According to rVV10, Hf2SnS3Se3 (#146) (on the lattice of Hf2TiS3Se3) (remark: doubtful: the gap is so narrow that the bands may be crossed or inverted) has a calculated energy band gap of 0.10 eV. At the HSE12s level, Ta2Nb7 (#12) (+2% biaxial strain in the (100) plane) shows a calculated energy band gap of 0.00 eV. At the DD-r2SCANH level, OsO4 (#121) (at 2 GPa) shows a calculated energy band gap of 5.98 eV. According to r2SCAN, AlGaNP (#1) (+0.75% uniaxial strain along [100]) has a calculated energy band gap of 0.00 eV. At the HISS level, Ti5Ni3 (#123) shows a calculated energy band gap of 0.00 eV. At the HSE06 level, Mg2Ni4AsP3 (#38) (+3.6% shear strain between [100] and [001]) shows a calculated energy band gap of 0.00 eV. According to HSE06, KRb3Pd2H4 (#38) (-2.4% uniaxial strain along [010]) has a calculated energy band gap of 1.55 eV. According to r2SCAN+SOC, Pt2Ag (#164) has a calculated energy band gap of 0.00 eV.